DFT (PBEsol) gives NbCr3CN3 [No. 156] a formation energy per atom of -0.60 eV atom⁻¹.
DD-RSH-CAM predicts that C10H14O4Pt [P-1] (-0.8% biaxial strain in the (001) plane) has a calculated electronic band gap of 5.52 eV.
HSEsol predicts that ordered Al0.25In0.125Ga0.625As0.875Sb0.125 [No. 6] (+0.5% uniaxial strain along [001]) (remark: doubtful: the result may owe much to the strain of another method's geometry) has a calculated electronic band gap of 0.28 eV.
DFT (LDA) predicts that ZrNbSe2Te2 [No. 164] has a D(E) averaged from about 0.2 eV below to about 0.2 eV above EF of 0.677 states/eV per atom.
MACE-MPA-0 (machine-learned potential) gives Ag3POTe3 [No. 8] a volume of 27.6 A^3/atom.
evGW@r2SCAN predicts that Ag2TiCl6 [R-3] (on the lattice of Ag2ZrCl6) has a calculated minimum direct energy gap of 4.542 eV.
PBEsol+D3(BJ) predicts that CdSnBi2 [No. 225] (at 6 GPa) has a D(E) averaged from about 0.2 eV below to about 0.2 eV above EF of 0.552 states/eV per atom and an avg. Fermi velocity vF of 9.111 10⁵ m/s.
AM05 gives CsTlRuBr6 [No. 216] (remark: doubtful: it includes the strain energy of another functional's geometry) a formation energy per atom of -0.78 eV atom⁻¹.
DFT (PBEsol) gives Zr4PtIn3 [No. 123] a volume of 20.4 A^3/atom.
DFT (PBEsol) gives Al6N3As2Bi [No. 8] (remark: doubtful) a D(E) averaged from about 0.4 eV below to about 0.4 eV above EF of 0.225 states/eV per atom.
rev-vdW-DF2 gives HgN3 [P21/c] a conduction-band effective mass of 1.72 m₀.
DFT (r2SCAN) gives ordered LiCNSe0.5S0.5 [No. 1] (P1 order with 67% unlike pairs) (remark: doubtful: the cell isn't fully relaxed) a volume of 21.8 A^3/atom.
DFT (PBEsol) predicts that Dy3Li3Si2Ge [No. 189] (on the lattice of Dy3Ag3Si2Ge) has a D(E) averaged from about 0.2 eV below to about 0.2 eV above EF of 2.651 states/eV per atom, an electron spin polarization in an energy window around EF of -89.27 % and a largest on-site spin moment of 4.769 Bohr magnetons.
DFT (r2SCAN) gives Na2CdBr4 [Cmmm] (-2.25% uniaxial strain along [001], other dimensions held) a strong-absorption onset (α = 10 μm⁻¹) of 4.757 eV, a 589 nm reflectivity of 9.116 %, a n(589 nm) of 1.865, a 589 nm extinction coefficient of 0.000, a n(193 nm) of 2.315 and a 193 nm extinction coefficient of 0.398.
DFT (PBEsol) predicts that SrTiN2O8 [No. 15] (-3.6% biaxial strain in the (100) plane, other dimensions held) has a calculated minimum direct energy gap of 2.294 eV.
r2SCAN+SOC gives BaSr3Pd [No. 107] a volume of 47.9 A^3/atom.
WC gives Mg2SnHg2S5 [R3m] (at 8 GPa) a D(E) averaged from about 0.2 eV below to about 0.2 eV above EF of 0.132 states/eV per atom.
hybrid DFT (HSE06) predicts that TaCo2Cu [Fm-3m] has a volume of 12.1 A^3/atom.
hybrid DFT (HSE06) predicts that Ag2GeSiTe4 [Fmm2] has a calculated electronic band gap of 0.58 eV.
DFT (PBEsol) predicts that HgBiAsSe [No. 160] (on the lattice of HgInAsSe) has a D(E) averaged from about 0.2 eV below to about 0.2 eV above EF of 0.228 states/eV per atom and an avg. Fermi velocity vF of 3.313 10⁵ m/s.
hybrid DFT (HSE06) gives Hg3WN4 [No. 121] (+1% uniaxial strain along [001]) a calculated electronic band gap of 0.76 eV.
DFT (PBEsol) predicts that ordered In0.2Ga0.2Al0.6Sb [No. 8] (+1.6% biaxial strain in the (001) plane) has a conduction-band effective mass of 0.04 m₀.
DFT (r2SCAN) gives WCo3Si5 [No. 119] a formation energy per atom of -0.32 eV atom⁻¹.
LDA (VWN) predicts that TiCo2Si6 [No. 164] has a D(E) averaged from about 0.2 eV below to about 0.2 eV above EF of 0.361 states/eV per atom.
rVV10 predicts that C10H8Br2F2N2Pd [No. 2] (at 0.5 GPa) has a d_max from F to its first coordination shell of 2.240 Å and a (V − V0)/V0 of -3.485 %.
HSE12s gives LuNiGa5 [No. 123] (+3% biaxial strain in the (001) plane) a calculated electronic band gap of 0.00 eV.
B3LYP gives In6P4SbAs [No. 21] a calculated electronic band gap of 0.99 eV.
DFT (r2SCAN) gives Ag4SiCO6 [No. 6] a calculated electronic band gap of 0.36 eV.
SOGGA gives Mn4P3 [No. 12] (at 12 GPa) a net magnetic moment μ of 0.98 μB per atom.
DFT (r2SCAN) predicts that Cr3FeS4 [I-42m] (remark: doubtful: the cell isn't fully relaxed) has a formation energy per atom of -0.57 eV atom⁻¹.
DFT (PBEsol) predicts that Cs3NbO2S2 [No. 44] (on the lattice of Cs3VO2S2) has a harmonic mean of the directional hole effective masses of 3.996 m₀.
DD-RSH-CAM predicts that ordered InP0.75As0.25 [No. 160] has a calculated minimum direct energy gap of 1.006 eV.